At the r2SCAN+rVV10//rev-vdW-DF2 level, Mo(C$_6$H$_6$)$_2$ on O-precovered Mo(321) (10.8 O/nm²) (cell cross-section 1.67 nm^2) (remark: the same calculation in rev-vdW-DF2 missed its lab check on clean surfaces; includes a transfer of charge that depends on the cell, and is probably overstated; an adsorbed state may be short-lived; it may split as it lands) shows an adsorption energy ΔE$_{ads}$ (exothermic negative) of -1.65 eV. According to HSE06 on r2SCAN geometries, an O atom (bonded to 3 In and 1 Zn at 2.09 to 2.14 Å) in amorphous In-Zn oxide (In:Zn = 5:1) (defect-free, quenched sample 3) (remark: such values missed their lab check; a learned potential made the glass) has a C_Q (e²qQ/h) of ¹⁷O of 1.85 MHz. According to PBEsol on HSE06 geometries, Cr on Mg's site in MgO (Fm-3m) (charge +2, spin 1, about C2h symmetry, nucleus: O with 6 Mg at 2.09 to 2.12 Å, 3.62 Å from the atom with the most spin, mean of 4 alike) has an isotropic part of the ¹⁷O hyperfine tensor of -0.34 MHz, a ¹⁷O anisotropic hfi parameter (A∥ − a)/2 of -0.19 MHz, a nuclear quadrupole coupling constant of ¹⁷O of -0.15 MHz and an integrated spin magnetization in the atom's Voronoi volume of -0.002 electrons. According to HSE06 + a hydrogenic model with r2SCAN's band mass, potassium in an interstitial position in aluminum antimonide (F$\bar{4}$3m, cubic) (remark: a lower state may be missing; spin-orbit coupling matters here, and is left out; this method missed its lab check) has a (+/0) level relative to the valence band maximum of 1.72 eV and a (+/0) level's depth below the conduction band minimum of 0.03 eV. At the LAK on r2SCAN+rVV10 geometries level, Zr-doped 2H-MoS$_2$ (P63/mmc, 12.5% of Mo sites substituted, 2.3×10²¹ cm⁻³) (bulk layered structure, periodically repeated neutral impurities, r2SCAN+rVV10 lattice of the pure host, spin-orbit coupling not included) (remark: the same calculation in HSE06 missed its lab check) shows an optical effective mass of the undoped host at the same hole concentration in the rigid-band approximation of 1.09 mₑ and a bare plasma frequency ω$_p$ of the pristine host under rigid-band p-type doping to the same carrier density of 2.42 eV. At the rev-vdW-DF2//r2SCAN+rVV10 level, the reaction O(g) → O(surface) on initially clean Pd(111) after adsorption of 5.1 O atoms per nm² (0.79 nm^2 surface supercell) (remark: r2SCAN+rVV10 missed its lab check; a rebuilt layer, which a real surface needn't reach; its electronic state is in doubt; r2SCAN+rVV10's magnetism here may be an artefact) shows a mean energy change of the reaction on going from zero to this coverage of -4.37 eV. At the HSE06 on r2SCAN geometries level, a Zn atom (bonded to 4 O; 3.34 Å from the defect) at an O vacancy with one H 3.6 Å away (charge -1; as H on metal; the missing O was bonded to 1 In, 2 Ga and 1 Zn; the metals nearest to the vacant site are Ga at 1.3 Å, In at 1.7 Å, Zn at 2.7 Å, Ga at 3.1 Å and Zn at 3.3 Å) in amorphous phase of In-Ga-Zn-O with 2:1:3 cation stoichiometry (remark: such values missed their lab check; a learned potential made the glass; metals trap two of the electrons, and in HSE06 such forms are almost never as stable as charge +1) shows a ⁶⁷Zn NQCC (C_Q) of 16.7 MHz. According to rev-vdW-DF2, a bilayer of GaSe-type GaInSe2 (Se-Ga-In-Se from the bottom) on GaSe-type GaInSe2 (Se-In-Ga-Se from the bottom) in AbbA BaaB stacking (stacking sequence read from the bottom up, capital letters denote anions) (remark: not checked against measurements; sensitive to the choice of valence shells) has an interlayer spacing d (between the facing atomic planes) of 3.196 angstrom. At the r2SCAN ΔSCF level, a metal with a share of the trapped electrons at interstitial H (charge -1; with two electrons trapped on metals) in amorphous phase of In-Ga-Zn-O with 1:1:4 cation stoichiometry (remark: not checked against measurements; a learned potential made the glass; some sites may ionize in a larger cell; some sites aren't minima in HSE06; some sites include a lasting rearrangement of the glass; most sites are probably less stable than at charge +1) shows a dispersion (1 s.d.) of indium 3d core-level shifts among the 26 such sites occupied by indium of 0.24 eV. At the LAK on r2SCAN geometries level, an O atom (bonded to 3 In and 1 Zn; 2.85 Å from the defect) at an O vacancy with one H 2.4 Å away (charge -1; as H on metal; the missing O was bonded to 3 In and 1 Ga; the metals nearest to the vacant site are Ga at 1.4 Å, In at 1.9 Å, In at 2.1 Å, In at 2.5 Å and Ga at 3.4 Å) in InGaZnO$_4$ (amorphous) (remark: such values missed their lab check; a learned potential made the glass; it may ionize in a larger cell; metals trap two of the electrons, and in HSE06 such forms are almost never as stable as charge +1) shows a C_Q (e²qQ/h) of ¹⁷O of 3.31 MHz. At the transition-state theory on RPBE//r2SCAN+rVV10 level, the etch step (*O)2Si(OH)2 + HF(g) + NH3(g) → (*O)SiF(OH)2 + *OH + NH3(g) (HF breaking the Si-O back bond, with NH3 as the proton's relay) on hydroxylated (0001) surface of α-quartz SiO$_2$ with 9.7 geminal silanol groups nm⁻² (1.44 nm^2 surface supercell) (remark: r2SCAN+rVV10 missed its lab check on barriers; a lower path may exist) shows a log10(k/s⁻¹) from the adsorbed state at 25 °C of -21.9, a log10(k/s⁻¹) from the adsorbed state at 250 °C of -7.0 and a log10(k/s⁻¹) from the adsorbed state at 600 °C of 0.8. At the r2SCAN-D4/SMD//B3LYP-D4 level, the aqueous cleavage of the Al-N bond of Al(OH)2(H2O)-NH2 (a cluster model of AlN) by HCl (3 further explicit waters, etchant at 1 mol/L, its parts already together, a path on which the metal first binds the new group) (remark: this method missed its lab check; the change with temperature is unreliable; the metal has fewer neighbors than in many solids, so may react far more easily than its film; the metal may hold too few waters; ωB97M-V's barriers on metals are below measured ones) shows a common logarithm of the transition-state theory (TST) rate per bond per second with 1 molar pre-associated etchant at 80 °C of 6.3.